At the PBEsol level, a neutral O interstitial in m-HfO$_{2}$ (24 atoms/cell) shows a largest shift of a host atom of 0.694 Å.

According to PBE+D3(BJ), a neutral Se interstitial in gray selenium (Se) (27 atoms/cell) has a largest shift of a host atom of 1.044 Å.